First-principles data

When Sb-for-Si substitution at the CSL interface of tetragonal WSi<sub>2</sub>(110) and WC-type TaN(0001) (Ta-terminated) (one solute atom per 0.71 nm², matched at 4:9 surface cells, rotated by 0.2°, TaN strained by 3.1% and 2.3%) is calculated with DFT (r2SCAN) (remark: not checked against measurements; an idealized interface, with no sites tried inside the TaN; the host has moments that may be an artifact; the conductor would break within itself first), the free-surface segregation energy from a substitutional site in bulk WSi2 (negative if bound) (solute on the TaN fracture surface) is -3.98 eV.
We ran HSE06-D3(BJ)//r2SCAN+rVV10 on the reaction O-H* + O-SiH2I* → (O)2SiH2* + HI (later ligand exchange; following O-H* + SiH2I2 → O-SiH2I* + HI; the grafted Si is bonded to one O of the surface) on amorphous SiO<sub>2</sub> surface with an OH density of 4.1 nm⁻² (1.45 nm² cell) (remark: r2SCAN+rVV10 missed its lab check on barriers; one patch of a glass that a learned potential made) and found that its activation barrier is 0.73 eV and its reverse barrier (from the adsorbed products) is 0.76 eV.
We ran optB86b-vdW on r2SCAN geometries on Li diffusion via vacancies in tetragonal molybdenum disilicide (space group #139) (on Si's site, paired with a vacancy of Si) (remark: the same calculation in r2SCAN missed its lab check; may not be converged with the cell's size) and found that its activation energy of diffusion at a fixed vacancy concentration is 0.93 eV.
We ran rev-vdW-DF2//r2SCAN+rVV10 on the reaction RuCp2 → C10H9Ru* + H* (by C-H scission; RuCp2 = bis(cyclopentadienyl)ruthenium) at a full inhibitor layer of aniline (bound by aniline → C6H6N* + ½ H2; 5.4 per nm²), less one molecule per cell, on bare Cu(111) (1.48 nm² cell) (remark: not checked against measurements; a higher saddle may lie on the way) and found that its transition-state energy (relative to the separated reactants) is 3.14 eV, its activation barrier (from the adsorbed state) is 3.67 eV and its shift of the transition-state energy by the inhibitor (inhibited less uninhibited surface, each at its best site) is 2.67 eV.
We ran ωB97M-V/C-PCM//B3LYP-D4 on aqueous Si-Si bond oxidation by H<sub>2</sub>O<sub>2</sub> with added HF in the SiH(SiH<sub>3</sub>)<sub>2</sub>-SiH<sub>3</sub> cluster used to model silicon (3 further explicit waters, etchant at 1 mol/L, its parts already together, multistep oxidation) (remark: this method missed its lab check) and found that its Gibbs energy barrier at 25 °C (largest rise from the reactants or any minimum reached first) is 135.1 kJ/mol and its log10 of the Eyring rate per bond in s⁻¹ (25 °C, 1 mol/L of preassociated etchant) is -10.9.
When polar orthorhombic (Pca21) Hf<sub>0.5</sub>Zr<sub>0.5</sub>O<sub>2</sub> with Te on 12.5% of the cation sites (stress-free, one quasi-random Hf14Zr14Te4O64 cell, uniform polarization reversal with oxygen crossing the cation planes, through Pbcm) is calculated with r2SCAN+rVV10, the mean travel of the anions relative to the cations is 0.737 Å and the effective charge of an anion over its travel is -2.17 e.
We ran r2SCAN-D4//ωB97X-D3(BJ) on gaseous MgBr(NH2) (name: amidobromomagnesium) (remark: not checked against measurements) and found that its vertical ionization energy is 8.84 eV, its adiabatic ionization energy is 8.71 eV, its vertical electron affinity is 0.28 eV, its adiabatic electron affinity is 0.79 eV and its anion vertical detachment energy is 1.48 eV.
We ran transition-state theory on HSE06-D3(BJ)//r2SCAN+rVV10 on SiHCl3 adsorbed on Si(100)-(2×1):H with one H per dimer atom (1.18 nm² cell, gas at 10 Pa) (remark: not checked against measurements) and found that its log10 of the equilibrium fractional coverage by the intact molecule, ignoring reactions (250 °C) is -8.3.
When a Si vacancy close to the interface of a Si<sub>0.75</sub>Ge<sub>0.25</sub> epilayer pseudomorphically strained to Si(001) (7.5 Å into the Si from interface 1, at a site bonded to 4 Si) is calculated with TASK (remark: one site in one model; the same calculation in HSE06 missed its lab check), the effective correlation energy U (charge +1) is 0.03 eV, the effective correlation energy U (charge 0) is 0.64 eV and the effective correlation energy U (charge -1) is 0.06 eV.
We ran r2SCAN+rVV10 on a free-standing (011) film of 8 cation layers cut from polar orthorhombic (Pca21) ZrO2 (polar axis c, with 4 H2O taken up on each face per 38 Å² cell) (remark: not checked against measurements) and found that its mean bond length in cation layer 1 (counted from the polarization's positive face) is 2.132 Å, its mean bond length in cation layer 2 (counted from the polarization's positive face) is 2.147 Å, its mean bond length in cation layer 3 (counted from the polarization's positive face) is 2.136 Å, its mean bond length in cation layer 4 (counted from the polarization's positive face) is 2.134 Å, its mean bond length in cation layer 5 (counted from the polarization's positive face) is 2.131 Å and its mean bond length in cation layer 6 (counted from the polarization's positive face) is 2.138 Å.
When the N_O defect in a-In-Ga-Zn-O with a cation ratio of In:Ga:Zn = 1:1:4 (mean over sites) is calculated with DFT (r2SCAN) (remark: a learned potential made the glass; not checked against measurements, and a related check on crystals missed; the sites that gave a value needn't be typical), the reaction energy of filling the O vacancy (negative if favourable) (from ½N2, charge 0 when empty and -1 when filled, Fermi level at the conduction band minimum) is 0.44 eV and the reaction energy of filling the O vacancy (negative if favourable) (from ½N2, charge +2 when empty and -1 when filled, Fermi level at the conduction band minimum) is 0.45 eV.
We ran LAK on r2SCAN geometries on an O atom (bonded to 1 In and 2 Ga; 2.83 Å from the defect) at an O vacancy (charge 0; the missing O was bonded to 3 In and 1 Ga; nearest metals In at 1.5 Å, In at 2.1 Å, Ga at 2.5 Å, In at 2.8 Å and Ga at 3.5 Å) in InGaZnO<sub>4</sub> in the amorphous phase (remark: such values missed their lab check; a learned potential made the glass) and found that its quadrupole coupling C_Q of ¹⁷O is 4.78 MHz.
We ran r2SCAN+rVV10 on a 5-atom Ni cluster on Ta(110) (lowest heaped or upright form) and found that its shortest Ni-Ni distance within the cluster is 2.30 Å, its shortest distance to a surface Ta atom is 2.39 Å, its net Bader charge on the cluster is -2.33 e, its net Hirshfeld spin moment on the cluster is 0.8 μB and its adhesion energy against the free cluster frozen in this shape (positive if bound) is 13.65 eV.
When H<sub>2</sub>* → 2 H* on Ru(10-11) is calculated with rev-vdW-DF2 (remark: this method missed its lab check; it probably has a faster way to split), the activation barrier from the adsorbed reactant is 0.03 eV and the energy of the transition state relative to the gas-phase reactant is -0.50 eV.
When the complex of ScBr<sub>2</sub>I with AlBrI<sub>2</sub> formed when ScBr<sub>3</sub> and AlI<sub>3</sub> exchange ligands in the gas phase (singlet) is calculated with ωB97X-D3(BJ), the Sc-Br distance (bond that the reaction breaks) is 2.58 Å, the Sc-Br Mayer bond order (bond that the reaction breaks) is 0.67, the Al-I distance (bond that the reaction breaks) is 4.83 Å, the Al-I Mayer bond order (bond that the reaction breaks) is 0.00, the Sc-I distance (bond that the reaction forms) is 2.59 Å and the Sc-I Mayer bond order (bond that the reaction forms) is 1.23.
We ran rev-vdW-DF2//r2SCAN+rVV10 on an inhibitor layer of (dimethylamino)trimethylsilane (bound by SiMe3(NMe2) + H* → SiC3H9* + C2H7N) on amorphous MoO3 with 4.1 OH per nm² (a model of molybdenum's native oxide) (1.46 nm² cell) (remark: r2SCAN+rVV10 missed its lab check on layers' densities and losses; one patch of a glass that a learned potential made) and found that its reaction energy per added molecule (from 0 to 0.7 per nm²) is -1.15 eV, its reaction energy per added molecule (from 0.7 to 1.4 per nm²) is -0.85 eV, its reaction energy per added molecule (from 1.4 to 2 per nm²) is -0.68 eV, its reaction energy per added molecule (from 2 to 2.7 per nm²) is -0.70 eV and its reaction energy per added molecule (from 2.7 to 3.4 per nm²) is -0.24 eV.
When gaseous Ta(SH)⁺ (quartet, cation of: (sulfanyl)tantalum) is calculated with ωB97X-D3(BJ), the zero-point energy is 0.223 eV.
When t-Hf<sub>0.5</sub>Zr<sub>0.5</sub>O<sub>2</sub>:Zn (P42/nmc) with 3.12% Zn on the cation sublattice and 1.56% charge-compensating V_O on the O sublattice (clamped to the polar phase's (001) plane at -2% biaxial strain, in its own lowest orientation, one quasi-random Zr16Hf15ZnO63 cell) is calculated with DFT (LDA) (remark: not checked against measurements), the mean optical permittivity is 5.37.
We ran r2SCAN + spin-orbit coupling + Boltzmann transport with a constant mean free path on Nb3In (space group Pm-3n) (r2SCAN structure) (remark: the same calculation in r2SCAN missed its lab check; the lattice has imaginary phonons at 295 K in one or more functionals; the mean Hall coefficient's sign depends on the scattering that is assumed) and found that its ordinary weak-field Hall coefficient at 295 K (negative if electron-like) is -0.667 ×10⁻¹⁰ m³/C.
When H_i in a-In-Ga-O (In:Ga = 1:2) (180-atom sample no. 1) is calculated with DD-PBE0 + transition-state theory with r2SCAN prefactors (remark: a learned potential made the glass; the activation energy is too high, to judge by measurements; the highest saddle's energy is only estimated), the log10 of the defect's diffusivity in cm²/s (at 100 °C, Fermi level at the conduction band minimum, with trapping at charge -1) is -24.0, the log10 of the defect's diffusivity in cm²/s (at 200 °C, Fermi level at the conduction band minimum, with trapping at charge -1) is -19.0, the log10 of the defect's diffusivity in cm²/s (at 300 °C, Fermi level at the conduction band minimum, with trapping at charge -1) is -15.8 and the log10 of the defect's diffusivity in cm²/s (at 400 °C, Fermi level at the conduction band minimum, with trapping at charge -1) is -13.5.
When the reaction MoH2(cyclo[CCHCHCHCH])(Cp)* → MoH2(Cp)* + cyclo[CCHCHCHCH]* on Si-terminated Mo3Si(110) is calculated with optB88-vdW//rev-vdW-DF2 (remark: this method puts whole depositions too far uphill), the reaction energy (each species adsorbed separately) is -0.02 eV.
When a C atom (bonded to H and 2 C) of intact adsorbed acetylacetone (enol) on OH-terminated amorphous Al<sub>2</sub>O<sub>3</sub> (7.2 OH nm⁻²) (coverage 0.90 per nm²) is calculated with HSE06 ΔSCF on r2SCAN+rVV10 geometries (remark: one small patch, and a learned potential made the glass; the surface is metastable, as it has a lower form), the core-level C 1s binding energy (from the vacuum level of the adsorbate-free surface, calibrated to one measured line) is 290.49 eV.
When the gas-phase reaction CF2CCHC(CF2)OH → CF2CCHC(CF2)O + H is calculated with RPBE//PBE0-D3(BJ), the reaction enthalpy at 298 K is 305.8 kJ/mol.
We ran r2SCAN+rVV10 on single Hf atom on suspended single-layer 1T-HfS<sub>2</sub> with one V_S in the top face (where it lands from above) (remark: this method missed its lab check) and found that its height above the sheet's mid-plane is 2.25 Å.
We ran r2SCAN-D4//ωB97X-D3(BJ) on gaseous Y(EtCp) (name: (ethylcyclopentadienyl)yttrium) (remark: not checked against measurements) and found that its anion vertical detachment energy is 0.87 eV.
When the reaction Rh(cod)(Cp)* → Rh(cyclo[CCHCHCHCH])(cod)* + H* on Rh(111) precovered with 5.7 NH per nm² (1.57 nm² cell, cod: 1,5-cyclooctadiene) is calculated with rev-vdW-DF2 (remark: this method missed its lab check on clean surfaces' barriers; any barrier to entering the layer is left out), the energy of the transition state relative to the gas-phase reactant is -0.17 eV.
When an In atom (bonded to 6 O; 2.61 Å from the defect) at interstitial H (charge +1; as a hydroxyl; nearest metals Zn at 2.4 Å, In at 2.6 Å, Ga at 2.6 Å, In at 2.7 Å and In at 2.8 Å) in amorphous In-Ga-Zn oxide (In:Ga:Zn = 10:1:1) is calculated with DFT (r2SCAN) (remark: not checked against measurements; a learned potential made the glass; without the cell's charged background, about 0.2 eV higher per unit of positive charge; with the core hole its sign may differ), the initial-state In 1s binding-energy shift (relative to its element's mean in the defect-free film) is 0.34 eV and the initial-state In 1s binding-energy shift (relative to the same atom without the defect) is 0.16 eV.
We ran r2SCAN+rVV10 on (3-aminopropyl)triethoxysilane adsorbed on hydroxylated anatase TiO2(001), with 4.7 terminal OH per nm² (coverage 0.78 per nm², intact) (remark: the real surface's reconstruction is left out) and found that its shortest bond from adsorbate N to surface Ti is 2.25 Å, its shortest hydrogen bond (O-H···O, from the surface's H to the acceptor) is 1.72 Å, its largest change in Si-O bond length on adsorption is 0.036 Å, its largest change in C-O bond length on adsorption is 0.019 Å and its largest change in C-N bond length on adsorption is 0.017 Å.
We ran DFT (r2SCAN) on an O atom (bonded to 1 In and 3 Zn at 1.96 to 2.07 Å) in amorphous InZnO_x (In/Zn = 1/3) (defect-free, quenched sample 4) (remark: such values missed their lab check; a learned potential made the glass) and found that its quadrupole coupling C_Q of ¹⁷O is 2.41 MHz and its field-gradient asymmetry η is 0.76.
We ran ωB97M-V//ωB97X-D3(BJ) on the gas-phase dissociation Co(O2CH)2⁺ → Co(O2CH) + O2CH⁺ (rearranged) (remark: not checked against measurements) and found that its dissociation energy at 0 K is 2.66 eV.
We ran harmonic transition-state theory on rev-vdW-DF2 on Cp ligand loss from Al(CH<sub>3</sub>CH(CH<sub>2</sub>)CH<sub>3</sub>)(Cp)* to give Al(CH<sub>3</sub>CH(CH<sub>2</sub>)CH<sub>3</sub>)* and adsorbed Cp on Al/Ni-terminated NiAl(110) (remark: this method missed its lab check on barriers; the saddle is mainly another motion than the bond's breaking) and found that its log10 of the forward rate constant in s⁻¹ (200 °C) is 9.2, its log10 of the forward rate constant in s⁻¹ (300 °C) is 9.7, its log10 of the forward rate constant in s⁻¹ (400 °C) is 10.0 and its log10 of the backward rate constant in s⁻¹ (300 °C, per site at unit coverages) is 9.2.
We ran ωB97M-V//PBE0-D3(BJ) on the gas-phase reaction La(iPrCp)3 + H2O → La(iPrCp)2(OH) + iPrCpH (remark: not checked against measurements; the saddle lies below the separated products; the barrier from the reactants' complex may be much higher) and found that its activation enthalpy at 298 K (one step, from separated reactants) is 35.1 kJ/mol, its Gibbs energy of activation at 298 K and 1 bar (one step, from separated reactants) is 79 kJ/mol, its Gibbs energy of activation at 500 K and 1 bar (one step, from separated reactants) is 110 kJ/mol and its Gibbs energy of activation at 700 K and 1 bar (one step, from separated reactants) is 140 kJ/mol.